Simulation summary

We ran PBE0-D3(BJ) on the gas-phase reaction Nb(NtBu)(OH)3 → Nb(NtBu)(OH)2 + OH and found that its r(Nb-O), leaving ligand, reactant geometry is 1.913 angstrom, its overall Wiberg-Mayer bond order between the leaving ligand and the rest of the complex is 0.90, its relaxed stretching force constant of the bond being broken is 352 N/m, its net Bader charge on the leaving group in the reactant is -0.61 e and its vertical electronic dissociation energy (unrelaxed fragments) is 513 kJ mol⁻¹.